Crystal	Symmetry	System	Functional	Remark	Effective mass of electrons [m_0]
InGa2PAs2	#44	-	SCAN	-	0.05
PbSnHf2O6	#123	-	DFT-PBEsol	doubtful	0.25
Ba2ZrSnO6	#123	-	DFT-PBEsol	-	0.40
LaScO3 (lanthanum scandate)	#10	-	rev-vdW-DF2	-	1.32
GaAl3N2P2	#6	-	DFT (LDA)	-	0.23
Bi2Ga2Al2Se9	#55	-	DFT-PBEsol	-	0.14
InPS4	#82	+3% strain applied along the [100] axis	DFT (LDA)	-	0.43
KPbCO3F	#187	-	DFT-PBE	-	0.63